Calculated properties

With r2SCAN+rVV10, we obtain for a PtSTe/PtSeTe van der Waals heterostructure an interlayer binding energy of 14.1 meV Å⁻², a d_int of 3.89 angstrom and an interlayer dipole step of -0.0170 eV.
With r2SCAN+rVV10, we obtain for LaOCl on PtO2 an interlayer binding energy of 13.0 meV Å⁻², a d_int of 2.94 angstrom and an interlayer dipole step of -0.0910 eV.
Calculations on a ScOBr/GeI2 van der Waals heterostructure with r2SCAN+rVV10 yield an interlayer binding energy of 9.22 meV Å⁻², a d_int of 3.62 angstrom and an interlayer dipole step of -0.0170 eV.
Calculations on a MgI2/BiTeI van der Waals heterostructure with r2SCAN+rVV10 yield an interlayer binding energy of 9.33 meV Å⁻², a d_int of 3.78 angstrom and an interlayer dipole step of -0.0516 eV.
Calculations on a SnS2/GaSe van der Waals heterostructure with r2SCAN+rVV10 yield an interlayer binding energy of 12.2 meV Å⁻², a d_int of 3.51 angstrom and an interlayer dipole step of 0.0329 eV.
Calculations on a WSeTe/PtO2 van der Waals heterostructure with r2SCAN+rVV10 (remark: unreliable, as it has next to no gap) yield an interlayer binding energy of 18.3 meV Å⁻², a d_int of 3.18 angstrom and an interlayer dipole step of -0.413 eV.
Calculations on BiOCl on MgPSe3 with r2SCAN+rVV10 yield an interlayer binding energy of 11.2 meV Å⁻², a d_int of 3.47 angstrom and an interlayer dipole step of -0.0230 eV.
Calculations on a ZrS2/InSe van der Waals heterostructure with r2SCAN+rVV10 yield an interlayer binding energy of 12.8 meV Å⁻², a d_int of 3.35 angstrom and an interlayer dipole step of 0.0999 eV.
With r2SCAN+rVV10, we obtain for an antimonene/BiTeBr van der Waals heterostructure (remark: unreliable, as it has next to no gap) an interlayer binding energy of 10.4 meV Å⁻², a d_int of 3.58 angstrom and an interlayer dipole step of -0.121 eV.
With r2SCAN+rVV10, we obtain for a TiNBr/PtTeS van der Waals heterostructure an interlayer binding energy of 12.2 meV Å⁻², a d_int of 3.37 angstrom and an interlayer dipole step of -0.115 eV.
Calculations on a MoTeSe/W0.75Mo0.25Se2 van der Waals heterostructure with r2SCAN+rVV10 yield an interlayer binding energy of 17.5 meV Å⁻², a d_int of 3.52 angstrom and an interlayer dipole step of 0.0605 eV.
With r2SCAN+rVV10, we obtain for a PtTeSe/HfNCl van der Waals heterostructure an interlayer binding energy of 13.0 meV Å⁻², a d_int of 3.45 angstrom and an interlayer dipole step of 0.103 eV.